First-principles data

[MACE-MPA-0 (machine-learned potential)] Cd7S2Te5 [R3m], neutral Cd vacancy (site 1 of 7), 42-atom cell, from the pure elements: ΔE_f = 1.90 eV
[DFT-r2SCAN] Ag1 Mn1 Se4 Sn1 [Imma], neutral Sn_{i}, relative to the pure elements, supercell of 28 atoms (remark: doubtful: it includes the strain energy of another functional's geometry): ΔE_f = -0.15 eV
[DFT-PBEsol] La2ScPt4Ga3 [P-4m2], neutral Ga-on-Pt antisite (site 2 of 3), 30-atom cell, from the pure elements: ΔE_f = 0.91 eV
[DFT-HSE06] Ga12 Mg1 [Im-3], neutral V_{Mg}, 52-site supercell, μ_Mg at the Mg-rich limit (remark: doubtful: it includes the strain energy of another functional's geometry): ΔE_f = -0.01 eV
[DFT-HSE06] Al2 As2 In1 P1 [P3m1], neutral V_{Al} (site 3 of 4), relative to the pure elements, supercell of 48 atoms (remark: doubtful: it includes the strain energy of another functional's geometry): ΔE_f = 5.19 eV
[SevenNet-l3i5 (machine-learned potential)] Ba3 In1 O9 Ti2 [P-3m1], neutral V_{Ti}, relative to the pure elements, supercell of 30 atoms: ΔE_f = 14.18 eV
[r2SCAN+D3(BJ)] Hf3PtS4Te4 [P2/m], neutral Te vacancy (site 2 of 2), 24-atom cell, from the pure elements: ΔE_f = 2.81 eV
[optB88-vdW] Hf2 Nb1 Se2 Te4 [P3m1], neutral V_{Se} (site 1 of 2), relative to the pure elements, supercell of 36 atoms (remark: doubtful: it includes the strain energy of another functional's geometry): ΔE_f = 4.16 eV
[DFT-r2SCAN] Ta5W5Mo2 [C2/m], neutral Ta vacancy (next to 2 Mo, 6 Ta and 6 W), 36-atom cell, from the pure elements: ΔE_f = 4.44 eV
[vdW-DF-cx] Zn4STe3 [P1], neutral Te vacancy (site 2 of 3), 32-atom cell, from the pure elements (remark: doubtful: it includes the strain energy of another functional's geometry): ΔE_f = 2.99 eV
[OFR2] As1 Nb4 P3 [Cm], neutral As_{P} (site 5 of 6), relative to the pure elements, supercell of 32 atoms (remark: doubtful: it includes the strain energy of another functional's geometry): ΔE_f = 0.59 eV
[r2SCAN+SOC] Ag1 Au1 Cu4 Sn2 [Amm2], neutral Cu_{Au}, relative to the pure elements, supercell of 32 atoms (remark: doubtful: it includes the strain energy of another functional's geometry): ΔE_f = 0.22 eV
[MACE-MPA-0 (machine-learned potential)] HfTi2O6 [Cm], neutral Ti vacancy (site 2 of 2), 36-atom cell, from the pure elements: ΔE_f = 12.13 eV
[DFT-r2SCAN] LiLuS2 [R-3m], neutral Li vacancy, 28-atom cell, from the pure elements: ΔE_f = 3.74 eV
[r2SCAN+rVV10] Ca1 Ge2 P2 [R-3m], neutral Ge_{i}, relative to the pure elements, supercell of 35 atoms: ΔE_f = 3.64 eV
[r2SCAN+D4+SOC] Be2 Cd1 Se5 Zn2 [R3m], neutral V_{Se} (next to 1 Be and 3 Zn), relative to the pure elements, supercell of 40 atoms (remark: doubtful: it includes the strain energy of another functional's geometry): ΔE_f = 4.21 eV
[DFT-PBEsol] Al1 As1 In7 P7 [Pm], neutral V_{P} (site 2 of 7), relative to the pure elements, supercell of 32 atoms: ΔE_f = 2.16 eV
[rVV10] Hf2 S1 Se7 Ta2 [P3m1], neutral V_{Se} (site 4 of 7), relative to the pure elements, supercell of 36 atoms (remark: doubtful: the cell's symmetry or starting geometry may have kept it from a lower structure): ΔE_f = 3.39 eV
[DFT-PBEsol] Ba3 O9 Sn1 Ti2 [Cmm2], neutral V_{Ti}, relative to the pure elements, supercell of 30 atoms: ΔE_f = 15.16 eV
[optB88-vdW] Hf3 S3 Se7 Ta2 [P3m1], neutral V_{Se} (site 7 of 7), relative to the pure elements, supercell of 45 atoms (remark: doubtful: it includes the strain energy of another functional's geometry): ΔE_f = 3.77 eV
[DFT (LDA)] KNa2ScBr6 [R3], neutral Br vacancy (next to 1 Sc), 40-atom cell, from the pure elements (remark: doubtful: it includes the strain energy of another functional's geometry): ΔE_f = 3.77 eV
[r2SCAN+SOC] Mo3 N1 Ni2 [P4132], neutral V_{N}, relative to the pure elements, supercell of 24 atoms: ΔE_f = 2.27 eV
[DFT-r2SCAN] Ag1 La2 Ni4 P3 [P-4m2], neutral Ag_{Ni} (site 3 of 3), relative to the pure elements, supercell of 30 atoms (remark: doubtful: it includes the strain energy of another functional's geometry): ΔE_f = 1.40 eV
[DFT-r2SCAN] Ga2 Ge1 Mg3 O8 [Cm], neutral V_{O} (site 4 of 8), relative to the pure elements, supercell of 28 atoms: ΔE_f = 6.02 eV